Q: What does r2SCAN on r2SCAN+rVV10 geometries give for a surface Rh atom (bonded to 9 Rh, and to N and Hf of the adsorbate; 0.3 Å above the adsorbate-free surface's top heavy atom; one of 2 alike) beside intact adsorbed HfCp(NMe2)3 on bare Rh(111) (coverage 1.01 per nm²) (remark: partly dissociated, with a bond stretched by over 18%)?
A: The ground-state Bader charge of Rh is -0.04 e and the QTAIM charge of Rh in the presence of the core hole, including the hole's charge is -0.13 e.

Task: estimate the DFT (r2SCAN) result for Rh_i in a-C:H with 36 at.% H (q = 0, average of the lowest-energy sites of the cells) (remark: the glass is a bond-switching model).
Answer: q_Bader(Rh) 0.32 e and N↑ − N↓ 1 μ_B